Calculated properties

compound & system & theory & remark & ⁶⁹Ga Fermi-contact hyperfine constant [MHz] & gallium-69 principal hyperfine value of least magnitude [MHz] & intermediate-magnitude ⁶⁹Ga A-tensor principal component [MHz] & principal ⁶⁹Ga HFCC (largest in magnitude) [MHz] \\
\hline
low-density non-crystalline InGaZnO$_4$ (mass density 5.24 g/cm³) & Ga atom (neighbours O at 1.82, 1.85 and 1.87 Å; nearest metal Zn at 2.81 Å; 1.49 Å from the defect) with the most spin in its sphere at an O vacancy (charge +1; the missing O was bonded to 1 In, 1 Ga and 1 Zn; nearest metals Ga at 1.5 Å, Zn at 2.0 Å, In at 2.4 Å, Zn at 3.0 Å and In at 3.6 Å) & LAK on r²SCAN geometries & not checked against measurements; a learned potential made the glass; the isotropic part lacks core polarization; this form is never the stable one in HSE06 & 1552 & 1483 & 1484 & 1688 \\